We ran hybrid DFT (HSE06) on La3SnO6 (10-11) in R-3, #148 (O termination above La, from the bulk band edges) and found that its valence band maximum below the vacuum level is 3.83 eV. We ran DFT (r2SCAN) on hexagonal Laves phase MgCo2 (0001) (a half layer of Co termination above Mg) and found that its magnetization integrated within the sphere around each topmost Co atom is 2.03 μB. When Li4Nd3Ge4 (011) in Immm, #71 (LiNd termination above Ge) is calculated with DFT (r2SCAN), the isotropic surface stress f (tensile positive) is 0.6 N/m. When Cu2CdSiSe3S in Cm, #8 is calculated with r2SCAN with HSE06 band edges, the p-type Fermi-level pinning energy relative to the valence band maximum is 0.12 eV and the n-type Fermi-level limit below the conduction band edge is 0.74 eV.